Simulation summary

| Crystal | Space group | Theory | EFG Vzz (Ni) [×10²¹ V/m²] | Ni-site field-gradient asymmetry parameter | Magnitude of CQ(Ni) [MHz] | Highest-frequency Ni NQR line [MHz] | EFG Vzz (Ag) [×10²¹ V/m²] | Ag-site field-gradient asymmetry parameter |
|---|---|---|---|---|---|---|---|---|
| Sc₈Ni₂Ag | C2/m | DFT-r2SCAN | 4.13 | 0.66 | 16.2 | 8.66 | -9.19 | 0.01 |